First-principles data

A surface Ni atom (bonded to 4 Si, and to S of the adsorbate; 0.3 Å above the adsorbate-free surface's top heavy atom) beside intact adsorbed BuSH on bare (010) surface of NiSi (space group Pnma, b < a and b < c) (coverage = 0.89/nm2) was studied in r2SCAN ΔSCF on r2SCAN+rVV10 geometries (remark: its lab check passed, but had no case like this; the thin slab distorts; the surface is metastable, as it has a lower form; at best metastable, as a reacted form is lower), where its ΔBE(Ni 2p3/2) vs. the substrate peak equals -0.65 eV, its Ni 2p3/2 XPS shift due to initial-state effects, measured from the substrate's own peak equals -0.61 eV and its ΔBE_final(Ni 2p3/2) vs. substrate peak equals -0.04 eV.